Calculated properties

compound, system, method, remark, thermodynamically stable charge state with E_F at the 4H-SiC valence band maximum [e], lowest-formation-energy charge state at the 4H-SiC conduction band minimum [e]
near-interfacial B atom occupying one Si site in a stack of SiO₂ on the polar planes of 4H-SiC, "1.5 Å into the amorphous SiO2 from interface 2, the C face, (000-1), of 4H-SiC against SiO2, at a site bonded to 1 C + 3 O", HSE06, one site in one model; shallow levels aren't counted, 1, -1